DFT results

## LaYP2 (P4/mmm)
r²SCAN results
density of states N(E) averaged over approximately EF ± 0.4 eV: 0.105 states/eV per atom
Voigt–Reuss–Hill shear modulus: 54.31 GPa
aggregate Young's modulus Y (VRH): 133.3 GPa
highest Gamma-point phonon wavenumber of the calculated cell: 272.7 cm^-1
alloy formation enthalpy from the Fm-3m parent compounds LaP and YP: 52.47 meV per atom
νH: 0.227

## ordered In1.5Al0.5O3 (R3)
r²SCAN results
atomic volume: 12 Å^3/atom

## magnesium carbide MgC2 (P4_2/mnm), biaxially strained by -0.8% in the (110) plane
MACE-MPA-0 (machine-learned potential) results
atomic volume: 13 Å^3/atom

## zirconium molybdenum nitride ZrMoN (P4/nmm)
SG4 results
single-crystal elastic constant C33: 484.7 GPa
single-crystal elastic constant C44: 117.2 GPa
νH: 0.267
polycrystalline longitudinal elastic wave velocity vl: 7.371 km s⁻¹
polycrystalline transverse sound velocity: 4.158 km s⁻¹
elastic-constant Debye temperature TD: 583.1 K

## GaAl2N3 (I4/mmm), -0.8% biaxial strain in the (001) plane
GGA-PBEsol results
E_strain: 1.656 meV per atom
average in-plane stress (σxx + σyy)/2 (tensile > 0): -3.746 GPa

## SnPb2CGe2 (I-4m2), sheared by +3.6% between the [001] and [110] axes
HSE results
calculated VBM–CBM gap: 0.0 eV

## LaHg3Al (I4mm), -1% biaxial strain in the (001) plane
GGA-PBEsol results
remark: without LO-TO splitting
top zone-centre optical mode: 311 cm^-1

## hafnium nitride HfN (P6_3/mmc)
r²SCAN results
remark: without LO-TO splitting
top zone-centre optical mode: 655 cm^-1

## silver aluminum tin telluride AgAlSnTe4 (I-4)
LDA results
single-crystal elastic constant C13: 28.49 GPa
single-crystal elastic constant C33: 50.28 GPa
single-crystal elastic constant C44: 25.23 GPa
νH: 0.281
polycrystalline longitudinal elastic wave velocity vl: 3.128 km s⁻¹
polycrystalline transverse sound velocity: 1.727 km s⁻¹

## gadolinium gallium oxide Gd3GaO (Pm-3m), -1.2% [001] uniaxial strain
MACE-MPA-0 (machine-learned potential) results
remark: not the ground state
E_strain: 1.281 meV per atom
stress along the uniaxial loading direction (positive for tension): -1.566 GPa

## intermetallic HfPd2Mn (I4/mmm)
r²SCAN results
remark: doubtful: differences from other cells or methods may come from unequal k-meshes, smearings or other settings
lowest optical phonon frequency at Γ (imaginary shown as negative): 116.4 cm^-1

## Mo, biaxially strained by +0.8% in the (111) plane
r²SCAN results
electrical resistivity at 300 K: 6 uOhm cm
experimental value: unstrained Mo (Im-3m): resistivity 5.17 μΩ cm (273 K)

## Y2CoPdC (P4/mmm)
GGA-PBEsol results
atomic volume: 17 Å^3/atom

## intermetallic Ca2AuIn (P4/mmm)
r²SCAN results
remark: without LO-TO splitting
top zone-centre optical mode: 191 cm^-1

## intermetallic Pd6CuAu2Zn3 (Cmmm), P = 10 GPa
GGA-PBEsol results
atomic volume: 14 Å^3/atom

## intermetallic Zn2ScPd3 (P4/mmm)
HSE results
calculated VBM–CBM gap: 0.0 eV

## ordered Zr2Sn0.5Ge0.5 (Imma)
HISS results
atomic volume: 21 Å^3/atom

## Hg2Zn3S2Se3 (R3m)
HSE results
calculated smallest direct gap: 0.866 eV

## Ca3ZnN2O (P4/mmm)
PET-OMAD-S (machine-learned potential) results
Voigt–Reuss–Hill shear modulus: 54.98 GPa
aggregate Young's modulus Y (VRH): 137.1 GPa
single-crystal elastic constant C11: 159.3 GPa
single-crystal elastic constant C12: 45.89 GPa
single-crystal elastic constant C13: 46.55 GPa
single-crystal elastic constant C33: 226.9 GPa

## InTaO4 (Cmmm), -1% uniaxial strain along [100]
HSE results
calculated VBM–CBM gap: 4.1 eV

## MgZn2SSe2 (P3m1)
r²SCAN results
density: 5.173 g/cm3
average nearest-neighbor distance: 2.611 angstrom
lattice parameter a: 3.739 angstrom
cell parameter along the c axis: 9.147 angstrom
average nearest-neighbor distance at the 6-coordinate Zn site: 2.632 angstrom

## Ba3SrGe2S8 (Pm)
GGA-PBEsol results
remark: without LO-TO splitting
top zone-centre optical mode: 403 cm^-1

## YZnAsO (R-3m)
BLYP results
atomic volume: 19 Å^3/atom

## tantalum silicide TaSi (Immm)
r²SCAN results
lattice parameter a: 3.385 angstrom
b lattice parameter: 4.968 angstrom
cell parameter along the c axis: 7.784 angstrom
density: 10.61 g/cm3
average nearest-neighbor distance: 2.501 angstrom